DFT results

La2YAl3O9 [P4/mmm], +1.5% biaxial strain in the (001) plane, other dimensions held by MACE-MPA-0 (machine-learned potential) → E_strained − E_unstrained 6.773 meV/atom, mean in-plane stress (negative in compression) 6.443 GPa
K₂PtC₂ [#164], +4.5% (11-20) biaxial strain, out-of-plane dimension fixed by GGA-PBEsol → E_strained − E_unstrained 49.66 meV/atom, mean in-plane stress (negative in compression) 7.224 GPa
AgHgAsS3 [Cc], -4.5% biaxial strain in the (001) plane, other dimensions held by PET-MAD-S 1.6 (machine-learned potential) → E_strained − E_unstrained 28.71 meV/atom, mean in-plane stress (negative in compression) -4.993 GPa
AuCuSn₂ [#164], uniaxial strain ∥ [0001]: -1.5% by GGA-PBEsol (remark: doubtful) → E_strained − E_unstrained 2.364 meV/atom
Mg₂CdHg₃O₆ [#146], biaxial ε∥ = -1%, (0001) plane by PBE+D4 (remark: doubtful: it includes the strain energy of another functional's geometry) → E_strained − E_unstrained 2.368 meV/atom
BaSrHfTiO₆ [#47], biaxial ε∥ = -2%, (100) plane by PET-OMAD-S (machine-learned potential) → E_strained − E_unstrained 12.85 meV/atom, mean in-plane stress (negative in compression) -8.232 GPa
Li₄PCl [#166], biaxial ε∥ = -4.5%, (0001) plane by PET-OMat-S (machine-learned potential) → E_strained − E_unstrained 20.52 meV/atom, mean in-plane stress (negative in compression) -4.336 GPa
ordered Ge₀.₂₅Si₀.₇₅ [#115], biaxial ε∥ = -4.5%, (001) plane by GFN1-xTB (tight binding) → E_strained − E_unstrained 39.19 meV/atom, mean in-plane stress (negative in compression) -6.524 GPa
cristobalite-type GeO₂ [#92], biaxial ε∥ = +1.2%, (001) plane by PET-OMat-S (machine-learned potential) → E_strained − E_unstrained 0.703 meV/atom, mean in-plane stress (negative in compression) 0.559 GPa
TiNI, isolated sheet, uniaxial strain εxx = +1%, x ∥ shortest lattice vector by MACE-MPA-0 (machine-learned potential) → E_strained − E_unstrained 0.713 meV/atom, uniaxial stress (tension positive) 0.979 N/m
Ti₃Ag [#221], biaxial ε∥ = -2%, (001) plane by PET-OMat-S (machine-learned potential) → E_strained − E_unstrained 5.014 meV/atom, mean in-plane stress (negative in compression) -2.747 GPa
SrC₂N₂Se₂ [#15], uniaxial strain ∥ [001]: -3.6% by GGA-PBEsol → E_strained − E_unstrained 3.425 meV/atom, stress along the uniaxial loading direction (positive for tension) -1.476 GPa